{"formula": "Ba2In2Bi2P", "sg": "C2/m, #12", "xc": "r2SCAN+rVV10", "nearest neighbours (In–P) [Å]": 2.59, "nearest neighbours (Ba–P) [Å]": 3.14, "nearest neighbours (In–Bi) [Å]": 3.16}
{"formula": "Rb3Y2InO6", "sg": "C2/m", "xc": "r2SCAN meta-GGA", "nearest neighbours (In–O) [Å]": 2.26, "nearest neighbours (Y–O) [Å]": 2.30, "nearest neighbours (Rb–O) [Å]": 2.87}
{"formula": "LiIn5Se8", "sg": "P-42m, #111", "xc": "r2SCAN+rVV10", "nearest neighbours (Li–Se) [Å]": 2.54, "nearest neighbours (In–Se) [Å]": 2.55}
{"formula": "Rb2YScTe4", "sg": "P2/m, #10", "xc": "r2SCAN+rVV10", "nearest neighbours (Sc–Te) [Å]": 2.98, "nearest neighbours (Y–Te) [Å]": 3.08, "nearest neighbours (Rb–Te) [Å]": 3.56}
{"formula": "Ag7Au5", "sg": "Pmm2, #25", "xc": "r2SCAN meta-GGA", "nearest neighbours (Ag–Ag) [Å]": 2.85, "nearest neighbours (Ag–Au) [Å]": 2.88}
{"formula": "TiPdIn2", "sg": "P4/mmm, #123", "xc": "r2SCAN meta-GGA", "nearest neighbours (Pd–In) [Å]": 2.82, "nearest neighbours (Ti–In) [Å]": 2.98}
{"formula": "KCuNiSe3", "sg": "P21/m, #11", "xc": "r2SCAN meta-GGA", "nearest neighbours (Ni–Se) [Å]": 2.38, "nearest neighbours (Cu–Se) [Å]": 2.42, "nearest neighbours (K–Se) [Å]": 3.33}
{"formula": "Hf2Al6Ge", "sg": "C2/m", "xc": "r2SCAN meta-GGA", "nearest neighbours (Al–Al) [Å]": 2.66, "nearest neighbours (Hf–Ge) [Å]": 2.66}